Formula, Symmetry, Method, Result
Mn2IrSi, I-4m2, DFT (r2SCAN), interband ε2 (0.5 eV) 43; interband ε2 (0.75 eV) 40; interband ε2 (1 eV) 29; interband ε2 (1.25 eV) 30; interband ε2 (1.5 eV) 27; interband ε2 (2 eV) 23
C₃TiV₂, "C2/m, monoclinic", DFT (r2SCAN), interband ε2 (0.5 eV) 56; interband ε2 (0.75 eV) 24; interband ε2 (1 eV) 15; interband ε2 (1.25 eV) 15; interband ε2 (1.5 eV) 13; interband ε2 (2 eV) 17
marcasite-type nickel diarsenide, -, DFT (r2SCAN), interband ε2 (0.5 eV) 16; interband ε2 (0.75 eV) 26; interband ε2 (1 eV) 25; interband ε2 (1.25 eV) 22; interband ε2 (1.5 eV) 25; interband ε2 (2 eV) 30
BaNiZn, Pnma, DFT (r2SCAN), interband ε2 (0.5 eV) 72; interband ε2 (0.75 eV) 36; interband ε2 (1 eV) 25; interband ε2 (1.25 eV) 18; interband ε2 (1.5 eV) 17; interband ε2 (2 eV) 12
TiPdZnIn, F-43m, DFT (r2SCAN), interband ε2 (3 eV) 23; interband ε2 (5 eV) 11
AlGeHf₂, "P2₁/m, monoclinic", DFT (r2SCAN), interband ε2 (0.5 eV) 24; interband ε2 (0.75 eV) 20; interband ε2 (1 eV) 19; interband ε2 (1.25 eV) 20; interband ε2 (1.5 eV) 20; interband ε2 (2 eV) 18
LaZr3N4, P63/mmc, DFT (r2SCAN), interband ε2 (0.5 eV) 101; interband ε2 (0.75 eV) 29; interband ε2 (1 eV) 15; interband ε2 (1.25 eV) 13; interband ε2 (1.5 eV) 8.7; interband ε2 (2 eV) 2.1
BaPd₅, "P6/mmm, hexagonal", DFT (r2SCAN), interband ε2 (3 eV) 11; interband ε2 (5 eV) 5.9
AuRh₂Si₄, "R3̄m, rhombohedral", DFT (r2SCAN), interband ε2 (3 eV) 11; interband ε2 (5 eV) 8.9
BiInPd₆, "P4/mmm, tetragonal", DFT (r2SCAN), interband ε2 (0.5 eV) 41; interband ε2 (0.75 eV) 41; interband ε2 (1 eV) 52; interband ε2 (1.25 eV) 56; interband ε2 (1.5 eV) 43; interband ε2 (2 eV) 36
Au₄Ga₂Sc₃Zn₂, "P3̄m1, trigonal", DFT (r2SCAN), interband ε2 (3 eV) 13; interband ε2 (5 eV) 7.1
BaAg3Al5, Cmcm, DFT (r2SCAN), interband ε2 (3 eV) 13; interband ε2 (5 eV) 3.7
BaCuPd, "P6̄m2, hexagonal", DFT (r2SCAN), interband ε2 (0.5 eV) 2.5; interband ε2 (0.75 eV) 8.4; interband ε2 (1 eV) 12; interband ε2 (1.25 eV) 13; interband ε2 (1.5 eV) 11; interband ε2 (2 eV) 12
La3Se5, P63/mcm, r²SCAN+rVV10, interband ε2 (0.5 eV) 0.00; interband ε2 (0.75 eV) 0.00; interband ε2 (1 eV) 0.01; interband ε2 (1.25 eV) 0.16; interband ε2 (1.5 eV) 0.25; interband ε2 (2 eV) 0.68
Ti4Rh7Ge6, Im-3m, DFT (r2SCAN), interband ε2 (3 eV) 27; interband ε2 (5 eV) 8.4
AgAl₃Mg, "P2₁/m, monoclinic", DFT (r2SCAN), interband ε2 (3 eV) 12; interband ε2 (5 eV) 2.2
Bi₃In₇Sn₂, "P2/m, monoclinic", r²SCAN+rVV10, interband ε2 (3 eV) 9.3; interband ε2 (5 eV) 1.8
SmMo6S8, R-3, DFT (r2SCAN), interband ε2 (3 eV) 14; interband ε2 (5 eV) 12
In₄Ni₄Y₃, "Immm, orthorhombic", DFT (r2SCAN), interband ε2 (0.5 eV) 95; interband ε2 (0.75 eV) 52; interband ε2 (1 eV) 31; interband ε2 (1.25 eV) 23; interband ε2 (1.5 eV) 21; interband ε2 (2 eV) 17
CoFe₂V, "P4/mmm, tetragonal", DFT (r2SCAN), interband ε2 (3 eV) 27; interband ε2 (5 eV) 6.7
InLaPtRh, "P3̄m1, trigonal", DFT (r2SCAN), interband ε2 (3 eV) 10; interband ε2 (5 eV) 8.2
Mg2In9Ga, P4/mmm, DFT (r2SCAN), interband ε2 (0.5 eV) 221; interband ε2 (0.75 eV) 143; interband ε2 (1 eV) 102; interband ε2 (1.25 eV) 57; interband ε2 (1.5 eV) 32; interband ε2 (2 eV) 13
Ga₃Ir₄La₂Sn, "P4̄m2, tetragonal", DFT (r2SCAN), interband ε2 (3 eV) 15; interband ε2 (5 eV) 7.1
Ag₂MgPd, "P4/mmm, tetragonal", DFT (r2SCAN), interband ε2 (3 eV) 8.3; interband ε2 (5 eV) 3.8